Calculated properties

[LAK on r2SCAN geometries] BP (F-43m) with Se on 3.12% of the P sites (1.3×10²¹ cm⁻³), periodic array of neutral dopants, at the undoped r2SCAN lattice, no spin-orbit coupling (remark: not checked against measurements): EF − EC = 0.281 eV
[LAK on r2SCAN geometries] S-doped BAs (F-43m, 6.25% of As sites substituted, 2.3×10²¹ cm⁻³), periodically repeated neutral dopants, lattice constants fixed at the undoped r2SCAN values, no SOC (remark: not checked against measurements; the Fermi level is uncertain): EF − EC = 0.408 eV
[LAK on r2SCAN geometries] fluorine-doped TiO₂ in the anatase (I41/amd) structure (F on 3.12% of O sites, 1.8×10²¹ F atoms per cm³), periodically repeated neutral dopants, lattice constants fixed at the undoped r2SCAN values, no SOC (remark: not checked against measurements): EF − EC (rigid-band approximation, undoped host at the same electron concentration) = 0.437 eV, DOS at the Fermi level in the rigid-band approximation (undoped host, same electron density) = 8.8e+21 per eV per cm³
[r2SCAN meta-GGA] hexagonal GaN (P63mc) with Zr substituting for 6.25% of the Ga atoms (2.7×10²¹ cm⁻³), periodically repeated neutral dopants, lattice constants fixed at the undoped r2SCAN values, no SOC (remark: not checked against measurements; dopant states pin the Fermi level, so the carrier count is an estimate): EF − EC (rigid-band approximation, undoped host at the same electron concentration) = 1.557 eV, DOS at the Fermi level in the rigid-band approximation (undoped host, same electron density) = 2.6e+21 per eV per cm³
[HSE06 on r2SCAN geometries] hexagonal ZnO (P63mc) with Mo substituting for 6.25% of the Zn atoms (2.6×10²¹ cm⁻³), q = 0 dopants in a periodic supercell, undoped-host r2SCAN lattice parameters, site symmetry Cs, scalar-relativistic (remark: not checked against measurements; another form is close in energy, and other methods may prefer it): Fermi level referenced to the CBM in the charged, jellium-compensated undoped cell with as many conduction electrons = 1.854 eV
[r2SCAN meta-GGA] In-doped Zn₂SnO₄ (P₄₁₂₂), 6.25% In_Zn, 1.5×10²¹ cm⁻³, periodic supercell, dopant charge state q = 0, site next to 6 O, undoped r2SCAN cell parameters, site point group 2, SOC not included (remark: not checked against measurements; another form is close in energy, and other methods may prefer it): Fermi level referenced to the CBM in the charged, jellium-compensated undoped cell with as many conduction electrons = 1.388 eV
[TASK on r2SCAN geometries] Ge-doped BP (F-43m, 6.25% of B sites substituted, 2.7×10²¹ cm⁻³), periodically repeated neutral dopants, lattice constants fixed at the undoped r2SCAN values, no SOC (remark: not checked against measurements): Fermi level referenced to the CBM in the charged, jellium-compensated undoped cell with as many conduction electrons = 0.500 eV
[HSE06 on r2SCAN geometries] AlAs (space group F-43m) doped with 6.8×10²⁰ cm⁻³ Te occupying 3.12% of the As sublattice, periodically repeated neutral dopants, lattice constants fixed at the undoped r2SCAN values, no SOC (remark: not checked against measurements): Fermi level referenced to the CBM in the charged, jellium-compensated undoped cell with as many conduction electrons = 0.344 eV